{"formula": "Ag2CuSbS4", "sg": "I-42m", "xc": "HSE06 with spin-orbit coupling", "excess of the least direct gap over the band gap by HSE06 with spin-orbit coupling [eV]": 0.00, "narrowing of HSE06's band gap by spin-orbit coupling [eV]": 0.01}
{"formula": "CuInTe2", "sg": "I-42d", "xc": "HSE06 with spin-orbit coupling", "excess of the least direct gap over the band gap by HSE06 with spin-orbit coupling [eV]": 0.00, "narrowing of HSE06's band gap by spin-orbit coupling [eV]": 0.25}
{"formula": "indium monoarsenide (InAs)", "xc": "HSE06 with spin-orbit coupling", "excess of the least direct gap over the band gap by HSE06 with spin-orbit coupling [eV]": 0.00, "narrowing of HSE06's band gap by spin-orbit coupling [eV]": 0.13}